First-principles data

r2SCAN+rVV10 predicts that a bilayer of GaSe-type In2SeTe (Se-In-In-Te from the bottom) in AbbA CbbC stacking (sites lettered from the bottom, anions in capitals) (remark: not checked against measurements) has an energy relative to AbbA BaaB stacking of -1.03 meV per unit cell, an electrostatic potential step (vacuum above minus below) of 503.3 mV and an electron transfer from the lower layer to the upper of 2.20 ×10¹² cm⁻².